Computed values

Ti3Co2PdGe3 [Amm2] was studied in PBE (remark: doubtful: it includes the strain energy of another functional's geometry), where its alloy formation enthalpy from the P31m parent compounds TiPdGe and TiCoGe equals 13.62 meV atom⁻¹.